[DFT (r2SCAN)] ordered RhSn0.5Si0.5 [Pmmn]: net magnetic moment = 0.0 μB/atom
[r2SCAN+U] CrMnO4 [Cmcm]: net magnetic moment = 0.8 μB/atom; vs experiment: Mn0.5Cr0.5O2 (alloy, orthorhombically distorted rutile, CaCl2 type, Pnnm): saturation moment per atom = 0.107 μB
[DFT (r2SCAN)] AlCo6Mn5 [Cmmm]: net magnetic moment = 1.7 μB/atom
[DFT-PBEsol] Nb5RhTa6 [Immm]: net magnetic moment = 0.0 μB/atom
[r2SCANh] In2S4Sr [Fddd]: net magnetic moment = 0.0 μB/atom
[DFT (r2SCAN)] CoGe3Ho [I4mm] (remark: 4f moments left out): net magnetic moment = 0.0 μB/atom
[DFT (r2SCAN)] GeIn2Se [I-42d]: net magnetic moment = 0.0 μB/atom
[r2SCAN+rVV10] PbSm2Te [I4_1/amd] (remark: 4f moments left out): net magnetic moment = 0.0 μB/atom
[DFT (r2SCAN)] CrAlB [Cmcm]: net magnetic moment = 0.0 μB/atom
[DFT (r2SCAN)] LiLa2Sn6 [Cmmm]: net magnetic moment = 0.0 μB/atom
[r2SCAN+rVV10] InS3Si [P1]: net magnetic moment = 0.0 μB/atom
[r2SCAN+rVV10] Cl9K2Nb3 [C2/m]: net magnetic moment = 0.0 μB/atom
[DFT (r2SCAN)] Ca2RhZn6 [P-3m1]: net magnetic moment = 0.0 μB/atom
[DFT (r2SCAN)] MgSc5Zn6 [Immm]: net magnetic moment = 0.0 μB/atom
[DFT (r2SCAN)] O2Si [I-42d]: net magnetic moment = 0.0 μB/atom
[r2SCAN+rVV10] AgFSrTe [P4/nmm]: net magnetic moment = 0.0 μB/atom